Within r²SCAN ΔSCF on r²SCAN+rVV10 geometries, a C atom (in C12H14Hf; bonded to 3 C and Hf; one of 2 alike) of the adsorbed product of the step O-Hf(MeCp)2(OMe)* + H → O-Hf(MeCp)2* + MeOH (earlier: Hf(MeCp)2Me(OMe) binds at O-H and loses Me as CH4) on α-cristobalite SiO₂(101) surface with 4.9 single silanol groups per nm² (adsorbate coverage of 0.61 per nm²) (remark: not checked against measurements; the product may have lower forms) is found to have a core-level C 1s binding-energy shift (relative to C bonded to 3 C and Hf in gaseous Hf(MeCp)2Me(OMe)) of 0.02 eV, an initial-state part of the C 1s shift (relative to C bonded to 3 C and Hf in gaseous Hf(MeCp)2Me(OMe)) of 0.56 eV and a final-state (screening) part of the C 1s shift (relative to C bonded to 3 C and Hf in gaseous Hf(MeCp)2Me(OMe)) of -0.54 eV.